Simulation summary

Formula	Case	Functional	Remark	Result
SiFI3* → SiI3* + F* on the Si-terminated C54-TiSi2(111) surface	-	harmonic transition-state theory on optB88-vdW//rev-vdW-DF2	the same calculation in rev-vdW-DF2 missed its lab check on barriers; the path may rise further; only an estimate, as no saddle converged; further bonds break past the saddle	log10 of the forward rate constant in s⁻¹ at 200 °C 9.1; log10 of the forward rate constant in s⁻¹ at 300 °C 9.7; log10 of the forward rate constant in s⁻¹ at 400 °C 10.1; log₁₀(k_−1/s⁻¹), reverse step, per site with θ = 1 for each reacting adsorbate, T = 300 °C 3.1; log₁₀ of the surface reaction probability per collision from the gas phase at 300 °C -1.5
reaction Mo(cyclo[CCHCHCHCH])CpCl2* → MoCpCl2* + cyclo[CCHCHCHCH]* on Mo(110)	-	harmonic transition-state theory on r²SCAN+rVV10//rev-vdW-DF2	the same calculation in rev-vdW-DF2 missed its lab check on barriers	log10 of the forward rate constant in s⁻¹ at 200 °C 2.2; log10 of the forward rate constant in s⁻¹ at 300 °C 4.1; log10 of the forward rate constant in s⁻¹ at 400 °C 5.4; log₁₀(k_−1/s⁻¹), reverse step, per site with θ = 1 for each reacting adsorbate, T = 300 °C 7.8
the reaction CH3CH(CH3)CH(CH3)CH3* → CH3CH(CH3)C(CH3)CH3* + H* on Ru(10-11)	-	harmonic transition-state theory on r²SCAN+rVV10//rev-vdW-DF2	the same calculation in rev-vdW-DF2 missed its lab check on barriers	log10 of the forward rate constant in s⁻¹ at 200 °C 5.4; log10 of the forward rate constant in s⁻¹ at 300 °C 6.6; log10 of the forward rate constant in s⁻¹ at 400 °C 7.4; log₁₀(k_−1/s⁻¹), reverse step, per site with θ = 1 for each reacting adsorbate, T = 300 °C 3.9; log₁₀ of the surface reaction probability per collision from the gas phase at 300 °C -1.1
CH3F* dissociation to CH3* + F* at the (211) surface of rhodium	-	harmonic transition-state theory on RPBE//rev-vdW-DF2	-	log10 of the forward rate constant in s⁻¹ at 200 °C 0.0; log10 of the forward rate constant in s⁻¹ at 300 °C 2.0; log10 of the forward rate constant in s⁻¹ at 400 °C 3.4; log₁₀(k_−1/s⁻¹), reverse step, per site with θ = 1 for each reacting adsorbate, T = 300 °C -5.9; log₁₀ of the surface reaction probability per collision from the gas phase at 300 °C -13.2
SiCl3* dissociation to SiCl2* + Cl* at the (111) surface of nickel	-	harmonic transition-state theory on rev-vdW-DF2	this method missed its lab check on barriers	log10 of the forward rate constant in s⁻¹ at 200 °C 12.0; log10 of the forward rate constant in s⁻¹ at 300 °C 12.1; log10 of the forward rate constant in s⁻¹ at 400 °C 12.1; log₁₀(k_−1/s⁻¹), reverse step, per site with θ = 1 for each reacting adsorbate, T = 300 °C 6.9
CCHCH2CCCH2CH2CO* dissociation to CCHCHCCCH2CH2CO* + H* at the (211) surface of iridium	-	harmonic transition-state theory on r²SCAN+rVV10//rev-vdW-DF2	the same calculation in rev-vdW-DF2 missed its lab check on barriers	log10 of the forward rate constant in s⁻¹ at 200 °C 7.4; log10 of the forward rate constant in s⁻¹ at 300 °C 8.4; log10 of the forward rate constant in s⁻¹ at 400 °C 9.1; log₁₀(k_−1/s⁻¹), reverse step, per site with θ = 1 for each reacting adsorbate, T = 300 °C 1.6
decomposition of chemisorbed or physisorbed CH2C(N)NH to surface-bound CH2C(N)N and H on Ni/Si-terminated NiSi(111)	-	harmonic transition-state theory on rev-vdW-DF2	this method missed its lab check on barriers; the surface itself rearranges	log10 of the forward rate constant in s⁻¹ at 200 °C -0.7; log10 of the forward rate constant in s⁻¹ at 300 °C 1.8; log10 of the forward rate constant in s⁻¹ at 400 °C 3.5; log₁₀(k_−1/s⁻¹), reverse step, per site with θ = 1 for each reacting adsorbate, T = 300 °C 1.2
reaction Cu(acac)2* → Cu(acac)* + acac* on Al-terminated θ-CuAl2(001) precovered with 3.8 CH3 per nm²	1.83 nm² cell, acac: acetylacetonate	harmonic transition-state theory on r²SCAN+rVV10//rev-vdW-DF2	the same calculation in rev-vdW-DF2 missed its lab check on clean surfaces' barriers; the surface itself rearranges; it may split as it lands; the barrier may be far too high, as the path may not begin at the reactant's lowest pose; the layer rearranges into a higher form than its reference, and a lower one may exist; the search may have missed a lower arrangement of the layer; an earlier saddle may be higher; may be too fast, as any rise to the separated fragments isn't counted	log10 of the forward rate constant in s⁻¹ at 200 °C 5.9; log10 of the forward rate constant in s⁻¹ at 300 °C 7.1; log10 of the forward rate constant in s⁻¹ at 400 °C 8.0